Computed values

Compound	Case	Theory	Remark	Quadrupole coupling C_Q of ¹⁷O [MHz]	Field-gradient asymmetry η
a-InGaZnO4 obtained at a quenching rate of 3 K ps⁻¹	O atom (bonded to 2 In, 1 Ga and 1 Zn; to 1 In, 1 Ga and 1 Zn without the defect; 3.52 Å from the defect) at an O vacancy holding two H (charge +2; as one H on metal and a hydroxyl; the missing O was bonded to 1 In, 1 Ga and 1 Zn; nearest metals In at 2.0 Å, Ga at 2.0 Å, Zn at 2.5 Å, Zn at 2.9 Å and Ga at 2.9 Å)	r2SCAN	such values missed their lab check; a learned potential made the glass	1.79	0.29